Simulation summary

revPBE predicts that perovskite YTiO$_{3}$ has a spin moment of Ti of 0.65 μB. In experiments on it, the ordered moment is 0.77 μB (powder, for Ti, low temperature, neutron diffraction).